First-principles data

## amorphous SiO2 with 4.1 OH per nm², reaction O-H* + Ru(EtCp)2 → O-Ru(EtCp)* + EtCpH (Ru(EtCp)2 = bis(ethylcyclopentadienyl)ruthenium) at a full inhibitor layer of acetic acid (bound by AcOH + OH* → C2H3O2* + H2O; 3.4 per nm²), 1.45 nm² cell
rev-vdW-DF2//r2SCAN+rVV10 results
remark: not checked against measurements; one patch of a glass that a learned potential made; the slab has a lower form
ΔE$_{TS}$ (vs. separated reactants): 2.05 eV
surface reaction barrier starting from the adsorbed state: 2.79 eV
reaction energy to the adsorbed products, relative to the separated reactants: 1.60 eV
reaction energy to the fully separated products, referenced to the separated reactants: 1.99 eV

## clean Ru(0001), reaction [C5H7O2]* + Ru(tmm)(CO)3 → [C5H7O2]Ru(tmm)(CO)2* + CO (Ru(tmm)(CO)3 = tricarbonyl(trimethylenemethane)ruthenium) at a full inhibitor layer of acetylacetone (enol) (bound by Hacac → C5H7O2* + ½ H2; 2.5 per nm²), less one molecule per cell,, 1.57 nm² supercell
r2SCAN+rVV10 results
remark: not checked against measurements; the top may be a constrained point on the way into the layer
ΔE$_{TS}$ (vs. separated reactants): 0.05 eV

## OH-terminated amorphous Al$_{2}$O$_{3}$ (7.2 OH nm⁻²), reaction O-H* + Mo(PhEt)2 → O-Mo(PhEt)(PhEt·H)* (Mo(PhEt)2 = bis(ethylbenzene)molybdenum) at a full inhibitor layer of (dimethylamino)trimethylsilane (bound by SiMe3(NMe2) + H* → SiC3H9* + C2H7N; 2.7 per nm²), 1.11 nm² supercell
HSE06-D3(BJ)//r2SCAN+rVV10 results
remark: not checked against measurements; a spectator ligand has slipped on or left its metal; one patch of a glass that a learned potential made; the slab has a lower form
ΔE$_{TS}$ (vs. separated reactants): 3.61 eV
shift of the transition-state energy by the inhibitor, inhibited less uninhibited surface, each at its best site: 3.25 eV
reaction energy to the adsorbed products, relative to the separated reactants: 2.53 eV

## amorphous Si$_{3}$N$_{4}$ surface with 4.3 NH$_{2}$ nm⁻² and 4.3 NH nm⁻², reaction N-H* + MoO2Cl2 → N-MoO2Cl* + HCl at a full inhibitor layer of hexafluoroacetylacetone (enol) (bound by Hhfac + NH2* → C5HO2F6* + NH3; 1.7 per nm²), less one molecule per cell,, 1.16 nm² supercell
optB88-vdW//r2SCAN+rVV10 results
remark: not checked against measurements; from a constrained structure, not a true saddle; its edge-sharing tetrahedra may be unusually reactive; one patch of a glass that a learned potential made; the slab has a lower form
ΔE$_{TS}$ (vs. separated reactants): -0.17 eV
surface reaction barrier starting from the adsorbed state: 1.04 eV